Computed values

Task: estimate the PBEsol result for ordered In0.5Al0.5P0.5Sb0.5(010) (Cc) (17.0 Å slab).
Answer: calculated E_gap 0.85 eV

Task: estimate the r2SCAN result for Al3NiCo2(11-20) (P3m1) (8.1 Å slab).
Answer: net spin moment 0.54 μB per atom